Task: estimate the r2SCAN result for La2MgPtO6 (No. 148) (T/K = 300).
Answer: phonon thermal conductivity 1.8 W/(m·K), lattice thermal conductivity κ_pure of isotopically pure material 1.8 W/(m·K), phonon thermal conductivity κ_ph in grains of size 100 nm 1.7 W/(m·K), lattice component of thermal diffusivity 0.66 mm²/s, ρc_v 2.66 MJ/(m³ K) and heat-capacity-weighted anharmonic phonon linewidth as a percentage of frequency 5.1

Q: What does r²SCAN+rVV10 give for MgHgTe2 (Pmn21) (at 300 K)?
A: The lattice contribution to the thermal conductivity parallel to a is 1.1 W/(m·K), the lattice thermal conductivity along the b axis is 0.59 W/(m·K) and the κ_lat (c axis) is 0.83 W/(m·K).

Task: estimate the r2SCAN result for SmScO3 (No. 62) (T/K = 300).
Answer: phonon thermal conductivity 4.5 W/(m·K), lattice thermal conductivity κ_pure of isotopically pure material 4.6 W/(m·K), phonon thermal conductivity κ_ph in grains of size 100 nm 2.9 W/(m·K), lattice component of thermal diffusivity 1.7 mm²/s, ρc_v 2.60 MJ/(m³ K) and heat-capacity-weighted anharmonic phonon linewidth as a percentage of frequency 2.6

Task: estimate the r²SCAN+rVV10 result for SiTeS (No. 14) (T/K = 300).
Answer: lattice contribution to the thermal conductivity parallel to a 1.0 W/(m·K), lattice thermal conductivity along the b axis 1.7 W/(m·K) and κ_lat (c axis) 3.2 W/(m·K)

Q: What does r2SCAN give for ScTiSbO6 (P-31c) (at 600 K)?
A: The lattice contribution to the thermal conductivity parallel to a is 3.8 W/(m·K), the lattice thermal conductivity along the b axis is 3.8 W/(m·K) and the κ_lat (c axis) is 3.2 W/(m·K).

Q: What does r2SCAN give for Zn2MnAl3S8 (No. 166) (T/K = 300) (remark: metallic, and in good metals electrons carry most of the heat; the lattice part leaves out scattering by electrons, so may be too high)?
A: The phonon thermal conductivity is 8.7 W/(m·K), the lattice thermal conductivity κ_pure of isotopically pure material is 8.8 W/(m·K), the phonon thermal conductivity κ_ph in grains of size 100 nm is 4.8 W/(m·K), the lattice component of thermal diffusivity is 4.3 mm²/s, the ρc_v is 2.02 MJ/(m³ K) and the heat-capacity-weighted anharmonic phonon linewidth as a percentage of frequency is 1.7.

Q: What does r2SCAN give for Ga2TaSbO8 (No. 65) (T/K = 600)?
A: The lattice contribution to the thermal conductivity parallel to a is 6.6 W/(m·K), the lattice thermal conductivity along the b axis is 4.8 W/(m·K) and the κ_lat (c axis) is 8.3 W/(m·K).

Q: What does r2SCAN give for Bi2CuIrO8 (No. 65) (T/K = 600) (remark: metallic, and in good metals electrons carry most of the heat; the lattice part leaves out scattering by electrons, so may be too high)?
A: The lattice contribution to the thermal conductivity parallel to a is 3.3 W/(m·K), the lattice thermal conductivity along the b axis is 3.2 W/(m·K) and the κ_lat (c axis) is 2.8 W/(m·K).